DFT results

[r2SCAN+D4] trigonal InSiTe₃ (P3̄1m, #162), 2D form, 2 layers: electron affinity = 4.5 eV
[DFT-LDA] orthorhombic Ag₂S₃ (Fdd2, #43), (100)-oriented surface, 6.0 Å film: electron affinity = 4.9 eV
[DFT (PBEsol)] tetragonal Ti₂WRu (P4/mmm, #123): computed band gap = 0.0 eV
[OFR2] trigonal Pt₂Al₃ (P3̄m1, #164): density of states within about 0.4 eV of the Fermi level = 0.188 states/eV per atom
[PBEsol+DMFT] trigonal ordered Hf₀.₅Zr₀.₂₅Ti₀.₂₅N (P3m1, #156), substitutional C on the N site (C_N) (next to 6 Hf), 1 in 16: largest lasting moment of a d shell in the paramagnet = 0.078 μB, largest instantaneous moment of a d shell = 1.394 μB
[r2SCAN+SOC] monoclinic Nb₂Mo₄IrRh (Pm, #6): computed band gap = 0.0 eV
[MVS] beta-Hg (remark: doubtful): density of states within about 0.4 eV of the Fermi level = 0.285 states/eV per atom
[optPBE-vdW] orthorhombic SrZnO₂ (Pna2₁, #33), (010)-oriented surface, 10.8 Å film: electron affinity = 2.3 eV
[vdW-DF2] monoclinic ordered BiSbAs₁.₅P₀.₅ (Cm, #8) (remark: doubtful: it includes the strain energy of another functional's geometry): energy of mixing from BiSbAs2 and BiSbP2 in the Pm structure = 3.744 meV/atom
[DFT-LDA] 5H-CaAlSi: density of states within about 0.4 eV of the Fermi level = 0.349 states/eV per atom
[r2SCAN meta-GGA] monoclinic B₅N₃As₂ (Cm, #8), substitutional Al on the B site (Al_B) (site 3 of 5), 6.67% Al: lattice constant a = 9.694 Å, lattice constant b = 2.920 Å, lattice constant c = 7.260 Å, mean distance from the doped site to its 2 nearest neighbours = 1.833 Å, change in volume per atom = 3.465 %
[DFT (PBEsol)] YAu8Al2 (C2/m) (remark: without LO-TO splitting): highest zone-center phonon = 266 cm⁻¹
[DFT-LDA] rhombohedral YScO₃ (R3, #146), substitutional Pb on the Sc site (Pb_Sc) (site 2 of 2), 1 in 8 (remark: doubtful: it includes the strain energy of another functional's geometry): substitution energy = 7.1 eV
[PBEsol+DMFT] tetragonal TiIrAl₅ (P4/mmm, #123): largest lasting moment of a d shell in the paramagnet = 0.220 μB, largest instantaneous moment of a d shell = 1.665 μB
[HSE03] tetragonal Rh₂ZnIn₅ (P4₂/m, #84), (001)-oriented surface, 3.6 Å film: work function = 3.9 eV
[DFT (PBEsol)] monoclinic ordered Ge₁.₅SnSi₀.₅N₄ (Pm, #6), substitutional Bi on the Sn site (Bi_Sn) (site 1 of 2), 1 in 4: substitution energy = 3.1 eV
[HSE06 hybrid DFT] orthorhombic PtSiS (Pca2₁, #29), (100)-oriented surface, 11.5 Å film (remark: doubtful: the k-points may have missed a band edge, or a crossing of bands): computed band gap = 0.7 eV
[r2SCAN+SOC] tetragonal Ta₂Nb₂Ru (I4/mmm, #139), substitutional Hf on the Ta site (Hf_Ta), 1 in 10 (remark: doubtful: it includes the strain energy of another functional's geometry): substitution energy = -0.2 eV
[HSE06 hybrid DFT] In2SnTeO8 (Cmmm), (010) surface, 10.5 Å film: computed smallest direct gap = 2.773 eV
[rVV10] trigonal Ag₂HfCl₆ (P3̄1m, #162), 2D form, 3 layers: ionization energy = 7.0 eV
[r2SCAN meta-GGA] L12 TiIr₃, substitutional Mo on the Ir site (Mo_Ir), 1 in 24: lattice constant a = 3.859 Å, mean distance from the doped site to its 12 nearest neighbours = 2.746 Å, change in volume per atom = 0.592 %
[r2SCAN meta-GGA] hexagonal YRu₃AlSn (P6̄m2, #187): density of states within about 0.4 eV of the Fermi level = 1.077 states/eV per atom
[DFT-LDA] tetragonal MgAc₂O₄ (I4/mmm, #139), (100)-oriented surface, 9.8 Å film (remark: doubtful: it includes the strain energy of another functional's geometry): surface energy = 1.3 J/m²
[PET-OMAD-S (machine-learned potential)] triclinic KB₃S₅ (P1, #1), substitutional Al on the B site (Al_B) (site 2 of 3), 1 in 12: substitution energy = -0.9 eV